First-principles data

amorphous-phase InGaZnO₄, O atom (bonded to 1 In, 1 Ga and 1 Zn; 3.14 Å from the defect) at an O vacancy holding one H (charge -1; as H on metal; the missing O was bonded to 1 In, 1 Ga and 1 Zn; nearest metals Zn at 2.0 Å, In at 2.1 Å, Ga at 2.2 Å, Ga at 2.6 Å and Ga at 2.9 Å) / r2SCAN (remark: such values missed their lab check; a learned potential made the glass; it may ionize in a larger cell; metals trap two of the electrons, and in HSE06 such forms are almost never as stable as charge +1) / quadrupole coupling C_Q of ¹⁷O: 4.76 MHz / field-gradient asymmetry η: 0.88